Calculations on an O atom (in CO; bonded to C) of reacted Mo(CO)6 (split into C5MoO5 (on Mo and O) and CO (on Mo)) on O-covered Mo(110) (0.50 ML, threefold sites, 2×1) (coverage 0.89 per nm²) with PBEsol ΔSCF on r2SCAN+rVV10 geometries (remark: not checked against measurements; other products may be lower) yield an O 1s binding energy plus the adsorbate-free surface's work function, minus the 1s binding energy of O bonded to C in gaseous hexacarbonylmolybdenum of -3.20 eV.